DFT results

| Compound | Case | Functional | Remark | E_HOMO − E_vac of the slab before reaction [eV] | LUMO level of the slab before the etch step (E_vac = 0) [eV] | Slab HOMO energy vs. vacuum after reaction, with any gas-phase product removed [eV] |
|---|---|---|---|---|---|---|
| amorphous SiO2 with a surface F coverage of 4.1 nm⁻² | etch step (*O)3SiF + HF(g) + H2O(g) → (*O)2SiF2 + *OH + H2O(g) (HF breaking the Si-O back bond, with H2O as the proton's relay), attack on the 1.64 Å bond of the Si with pre-reaction bonds to F (1.56 Å) and O (1.61, 1.62, 1.64 Å), in a cell of 1.45 nm² | r2SCAN+rVV10 | one edge is a state of the slab's back; one patch of a glass that a learned potential made; one site of one small amorphous model; the surface is metastable, as it has a lower form | -8.84 | -2.35 | -8.90 |